As2GeHf in Pmmn by r2SCAN+rVV10 -> density ρ 8.90 g cm⁻³, formation energy with respect to competing phases 104 meV atom⁻¹, cohesive energy per atom 4.77 eV atom⁻¹, density of states at the Fermi level 0.38 per eV per atom
ScWCu2C in C2/m by r2SCAN -> volume per atom 13.2 Å^3/atom
Co2Ge3Mn2Sr in P4mm, (102) surface by r2SCAN -> γ_surf 0.68 J/m²
As4GeHgIn2 in I-42m, start: HSE06 by G0W0 from HSE06 with spin-orbit coupling -> G₀W₀ margin of the topological class 0.13 eV, signed inversion gap at the G0W0 level (negative when bands are inverted) -0.18 eV
B2Li3NiPd12 in Cm by r2SCAN -> volume per atom 14.0 Å^3/atom
Al4GeC2 in P21 by r2SCAN -> heat of formation 0.10 eV atom⁻¹
Mo2O15P4Pb2 in P-1 by r2SCAN+U -> calculated electronic band gap 2.96 eV
Rb3TlI4 in R-3m by r2SCAN+rVV10 -> volume per atom 47.0 Å^3/atom